Simulation summary

- Ru2CoNi2Si10 in R3m, at 4 GPa: r²SCAN volumetric strain -2.087 %
- PdTe2 in P-3m1, at 3 GPa: PBEsol volumetric strain -3.878 %
- tetragonal TaVO5 in I4mm, under an applied pressure of 8 GPa: PBEsol volumetric strain -5.110 %
- TaNb2V2N5 in R3m, at 8 GPa: PBE volumetric strain -2.455 %
- hexagonal manganese(II) telluride (MnTe) in P63/mmc, under an applied pressure of 1 GPa: PBEsol volumetric strain -2.422 %
- rhombohedral NaYAsBr in R3m, under an applied pressure of 4 GPa: LDA volumetric strain -9.143 %
- beta-Si3N4 in P63/m, at 2 GPa: PBE volumetric strain -0.837 %
- tetragonal ordered PbS0.2Te0.8 in I4/mmm, under an applied pressure of 1.5 GPa: PBEsol volumetric strain -2.985 %
- YLuAl2O6 in P-3m1, at 5 GPa: PBEsol volumetric strain -2.452 %
- trigonal GeSiCSn in P3m1, under an applied pressure of 12 GPa: PBEsol volumetric strain -11.32 %
- tetragonal ordered Hg0.75Cd0.25S0.5Te0.5 in P4/mmm, under an applied pressure of 3 GPa: PBE volumetric strain -5.026 %
- rhombohedral bismuth(III) selenide in R-3m, under an applied pressure of 1.5 GPa: PBE+D3(BJ) volumetric strain -3.304 %
- trigonal Co2NiGe6 in P-3m1, under an applied pressure of 3 GPa: LDA volumetric strain -1.950 %
- MoReSe4 in P-6m2, at 1 GPa: PBE+D3(BJ) volumetric strain -1.865 %
- CsKMgSe2 in P-4m2, at 3 GPa: r²SCAN volumetric strain -8.955 %
- trigonal Pt6GeSi2 in P31m, under an applied pressure of 2 GPa: PBEsol volumetric strain -1.075 %